Simulation summary

We ran PET-OMat-S (machine-learned potential) on Al3Pd2PtZr3 (P-62m, hexagonal) (remark: doubtful: it relaxed to a cell whose proportions differ from the given one's by over 8%) and found that its lowest zone-center optical phonon frequency (negative if imaginary) is 94.90 cm⁻¹.
When a 2D sheet of W2SeTe3 (Pmc21, orthorhombic) (3L) is calculated with rVV10, the calculated direct band gap is 0.639 eV.
We ran DD-RSH-CAM on ZnMgSe2 (Pmc21, orthorhombic) and found that its calculated largest gap near E_F is 3.703 eV and its calculated HOMO-LUMO gap is 3.703 eV.
We ran DFT-PBEsol on a neutral In vacancy in SrInP (P3m1) (27-atom cell) and found that its calculated largest gap near E_F is 0.678 eV and its calculated HOMO-LUMO gap is 0.000 eV.
When Co3NiB4 (Pm) is calculated with rev-vdW-DF2 (remark: doubtful: it includes the strain energy of another functional's geometry), the enthalpy of formation is -0.4 eV per atom.
When Ni2Ti (P63/mmc, hexagonal) is calculated with DFT-PBEsol, the elastic modulus C33 is 353.4 GPa, the elastic modulus C44 is 43.63 GPa, the ν (Hill average) is 0.341, the isotropic aggregate V_P is 6.292 km/s, the shear sound speed (polycrystalline) is 3.091 km/s and the θ_D from the mean sound velocity is 450.4 K.
When the point defect Sb_S in Sc2CS (P63/mmc, hexagonal) (substituted fraction x = 1/8) is calculated with DFT-r2SCAN, the density of electronic states g(E) within roughly 0.4 eV on either side of the Fermi level is 0.108 states/eV per atom.
When the (001) AlLiSi2O6 surface (C2/c, monoclinic) (4.9 Å thick) is calculated with DFT-HSE06, the surface energy γ is 1.5 J m-2.
When the neutral point defect Nb_i in Nb4Ba3KO12 (P4/mmm, tetragonal) (40-atom supercell) is calculated with SG4, the density of electronic states g(E) within roughly 0.4 eV on either side of the Fermi level is 0.304 states/eV per atom.
When ZnYIn (P-62m, hexagonal) is calculated with PET-OMAD-S (machine-learned potential), the bulk modulus is 68 GPa.
When a (100) film of BaPdSn3 (about 10 Å thick, with Au for the outermost Pd) is calculated with DFT (LDA), the calculated bandgap is 0.0 eV.
When Ga5AlP2As4 (C2/m, monoclinic) is calculated with DFT-r2SCAN (remark: doubtful: the cell and its end members may not have kept one structure), the enthalpy of mixing ΔH_mix from the Immm end members Al3PAs2 and Ga3PAs2 is 5.900 meV per atom.
We ran HSE06+D3(BJ) on Zr3TaSe7Te (Cm) and found that its density of electronic states g(E) within roughly 0.4 eV on either side of the Fermi level is 0.232 states/eV per atom.
When In substituting for Au in Zr6NbAu (C2/m) (1 in 4) is calculated with BEEF-vdW (remark: doubtful: it includes the strain energy of another functional's geometry), the energy of substitution is 0.2 eV.
We ran DFT-r2SCAN on LiNaH2Se2 (Pnn2, orthorhombic) and found that its ⟨ε_∞⟩ is 2.903 and its static refractive index n(0) averaged over directions is 1.704.
When the neutral point defect Zn_Bi in BiZnPd6 (P4/mmm, tetragonal) (32-atom supercell) is calculated with DFT-r2SCAN, the average outward breathing displacement of the defect's nearest neighbours is -0.070 Å and the maximum host-atom displacement is 0.105 Å.